DFT results

Ca on Ga's site next to In on Ga's site in wurtzite GaN [P63mc] (charge 0, spin 1/2, about C1 symmetry, nucleus: Ga with 4 N at 1.93 to 1.96 Å, 1.96 Å from the atom with the most spin) was studied in r2SCAN on HSE06 geometries, where its ⁶⁹Ga nuclear quadrupole coupling eQV_zz/h equals 18.1 MHz and its local spin population from Voronoi analysis equals -0.008 electrons.